Calculated properties

According to DFT-PBEsol, tetragonal potassium bismuth tungstate [No. 82] has a bulk modulus B0 of 75 GPa.
At the DFT-PBEsol level, orthorhombic InMg₂ [No. 71] shows a bulk modulus B0 of 44 GPa.